DFT results

Within GGA-PBEsol, orthorhombic Ti$_5$Te [#65] (under 12 GPa) is found to have an average volume per atom of 15.6 Å^3/atom.
tetragonal SrCr$_2$C$_2$ [#139] was studied in WC, where its N(E) within ~0.2 eV of E$_F$ equals 0.949 states/eV per atom and its largest atomic spin magnetic moment equals 0.000 Bohr magnetons.
cubic AlNbO$_4$ [#216] was studied in B3PW91, where its calculated energy band gap equals 7.00 eV.
Within r²SCAN, tetragonal Hf$_4$CoAl [#97] is found to have a N(E) within ~0.2 eV of E$_F$ of 0.896 states/eV per atom, a G$_{Hill}$ of 35.70 GPa, a VRH Young's modulus of 98.00 GPa, a C$_{11}$ of 179.8 GPa, a C$_{12}$ of 118.7 GPa and a C$_{13}$ of 99.33 GPa.
Within PBEsol+SOC, monoclinic VAu$_5$ [#10] is found to have a N(E) within ~0.4 eV of E$_F$ of 0.712 states/eV per atom, a largest atomic spin magnetic moment of 2.257 Bohr magnetons and a largest absolute orbital contribution to an atom's magnetic moment of 0.066 Bohr magnetons.
MoNi2Ru [P4/mmm] was studied in MACE-MPA-0 (machine-learned potential), where its C$_{44}$ equals 146.4 GPa, its polycrystalline Poisson's ratio ν (Hill average) equals 0.324, its polycrystalline longitudinal sound velocity equals 6.038 km/s, its polycrystalline shear wave velocity equals 3.082 km/s and its elastic Debye temperature θ$_D$ equals 438.1 K.
Within r²SCAN, orthorhombic Bi$_2$SiO$_5$ [#36] (uniaxial [100] strain of -1%) (remark: without LO-TO splitting) is found to have an ω$_{max}$(Γ) of 1031 1/cm.
Within GGA-PBEsol, tetragonal Na$_2$ZnGeTe$_4$ [#82] is found to have a calculated lowest direct band-gap energy E$_{dir}$ of 1.193 eV.